Simulation summary

When an F atom (bonded to 2 Hf of the surface) of reacted XeF2 (split into Xe (with no bond to the surface) and 2 × F (on Hf)) on hydroxylated monoclinic HfO₂ (001) facet with 7.6 μ-OH groups per nm² (at a coverage of 0.95/nm²) is calculated with r2SCAN on r2SCAN+rVV10 geometries (remark: other products may be lower), the Bader charge on F in the ground state is -0.72 e, the Q_Bader of F (final state, incl. core-hole charge) is 0.00 e and the number of electrons gained by the adsorbate on core-hole formation from Bader analysis, which overestimates the charge transfer is 0.26.